{"formula": "monoclinic Zn3Cu7Ir", "sg": "Cm, No. 8", "xc": "r²SCAN", "N(EF) [per eV per atom]": 0.33}
{"formula": "orthorhombic AlZn3Y2", "sg": "Imm2, No. 44", "xc": "r²SCAN", "N(EF) [per eV per atom]": 0.71}
{"formula": "orthorhombic Pt3Rb", "sg": "Pmmn, No. 59", "xc": "r²SCAN", "N(EF) [per eV per atom]": 0.57}
{"formula": "cubic HgPd", "sg": "P213, No. 198", "xc": "r²SCAN", "N(EF) [per eV per atom]": 0.41}
{"formula": "tetragonal Ga2InMg9", "sg": "P4/mmm, No. 123", "xc": "r²SCAN", "N(EF) [per eV per atom]": 0.39}
{"formula": "tetragonal Al2Ag2La", "sg": "P4/nmm, No. 129", "xc": "r²SCAN", "N(EF) [per eV per atom]": 0.61}
{"formula": "Ti6BSe2", "sg": "P-62m", "xc": "r²SCAN", "N(EF) [per eV per atom]": 0.77}
{"formula": "Ir2In2Ga", "sg": "Ibam", "xc": "r²SCAN", "N(EF) [per eV per atom]": 0.37}
{"formula": "orthorhombic Au3Y", "sg": "Pmmn, No. 59", "xc": "r²SCAN", "N(EF) [per eV per atom]": 0.32}
{"formula": "orthorhombic Sn2Ag4Y3Si2", "sg": "Immm, No. 71", "xc": "r²SCAN", "N(EF) [per eV per atom]": 0.23}
{"formula": "Th2CuAuAl6", "sg": "P4mm", "xc": "r²SCAN", "N(EF) [per eV per atom]": 0.40}
{"formula": "orthorhombic AlCu8Si2", "sg": "Immm, No. 71", "xc": "r²SCAN", "N(EF) [per eV per atom]": 0.24}
{"formula": "V3Rh7", "sg": "C2/m", "xc": "r²SCAN", "N(EF) [per eV per atom]": 0.74}
{"formula": "orthorhombic GaHf4Si3", "sg": "Pmm2, No. 25", "xc": "r²SCAN", "N(EF) [per eV per atom]": 0.36}
{"formula": "La2GaAl7", "sg": "P4mm", "xc": "r²SCAN", "N(EF) [per eV per atom]": 0.49}
{"formula": "rhombohedral Zn2Pt7Ca3", "sg": "R-3m, No. 166", "xc": "r²SCAN", "N(EF) [per eV per atom]": 0.51}